DFT results

amorphous multicomponent oxide with In, Ga and Zn cations in a mole ratio of 2:2:1, O atom (bonded to 2 In, 1 Ga and 1 Zn at 1.85 to 2.17 Å), pristine, quenched model 4 / HSE06 on r2SCAN geometries (remark: such values missed their lab check; a learned potential made the glass) / electric quadrupole coupling constant C_Q of the O-17 nucleus: 2.09 MHz
SnF4(001), reaction Sn(CH3)3* + F* → Sn vacancy + SnF(CH3)3(g) at a top Sn atom (originally bonded to 6 F), 1.65 nm² cell / ωB97M-V//r2SCAN+rVV10 (remark: not checked against measurements; a state may be metastable) / energy required for desorption of the etch product: 2.47 eV
InGaZnO4 in a low-density amorphous state at 4.75 g/cm³, In atom (bonded to 5 O; 3.53 Å from the defect) at interstitial H (charge +1; as a hydroxyl; nearest metals In at 2.5 Å, In at 2.6 Å, In at 2.7 Å, Zn at 2.9 Å and Ga at 3.2 Å) / DFT-r2SCAN (remark: not checked against measurements; a learned potential made the glass; without the cell's charged background, about 0.2 eV higher per unit of positive charge; with the core hole its sign may differ) / initial-state contribution to the In 1s binding energy shift from the average over In atoms in the defect-free film: 0.07 eV / ΔE_B(In 1s, initial state) with respect to the same site in the defect-free cell: 0.04 eV
gaseous ScCl2(OEt), name: dichloro(ethoxo)scandium / ωB97M-V//ωB97X-D3(BJ) / cation energy change on optimisation from the neutral molecule's geometry: -0.72 eV / energy of the optimised anion relative to the vertically formed anion: -0.26 eV
reactant complex of the gas-phase ligand exchange Rh(CH2CHCHCH2)Cp + Al(CH3)3 → Rh(CH2CHCHCH2)(CH3) + Al(CH3)2Cp, total electron spin 0 / ωB97X-D3(BJ) / r(Rh–C) of the scissile bond: 2.19 angstrom / Mayer bond order of the Rh–C bond broken in the reaction: 2.10 / r(Al–C) of the scissile bond: 1.98 angstrom / Mayer bond order of the Al–C bond broken in the reaction: 1.06 / Rh-C bond distance (bond that forms during the reaction): 3.75 angstrom / Rh-C MBO (bond formed on reaction): 0.00
gas-phase dissociation SnCl3(dmae) → SnCl2(dmae) + Cl, dmae: 2-dimethylaminoethoxo / B2GP-PLYP-D3(BJ)//ωB97X-D3(BJ) (remark: not checked against measurements) / energy required to break the bond at T = 0 K: 3.55 eV
Lu3TlC in Pm-3m, r2SCAN-relaxed structure / DFT-r2SCAN (remark: its Fermi surface is small, so slight doping could change this greatly) / ballistic-limit conductance per cross-sectional area, current crossing the (001) plane: 0.0382 ×10¹⁵ S/m² / ballistic-limit conductance per cross-sectional area, current crossing the (110) plane: 0.0347 ×10¹⁵ S/m² / ballistic-limit conductance per cross-sectional area, current crossing the (111) plane: 0.0355 ×10¹⁵ S/m²
the gas-phase dissociative electron attachment e⁻ + SOI2 → SI2 + O⁻ / ωB97M-V//ωB97X-D3(BJ) (remark: not checked against measurements) / thermochemical reaction threshold ΔE(0 K): 2.28 eV